Calculated properties

Within BEEF-vdW on rescaled rev-vdW-DF2 geometries, In in place of one Si atom 2.3 Å below the Mo/Si-terminated tetragonal MoSi2(110) surface (remark: the same calculation in rev-vdW-DF2 missed its lab check on pure metals) is found to have a formation energy of substitutional In at the Si site relative to InH3(g) − 3/2 H2(g) and Si(s) of 0.64 eV and a seg. energy (ref. like site at depth 4.5 Å, negative favors this site) of 0.11 eV. Within rev-vdW-DF2, the Al-terminated Al3Ti(110) slab with Ir substituted at one Al site 1.1 Å below the surface (remark: this method missed its lab check on pure metals) is found to have a ΔE_sub (Ir from Ir(s), Al to Al(s)) of -0.51 eV and a seg. energy (ref. like site at depth 4.0 Å, negative favors this site) of -0.79 eV.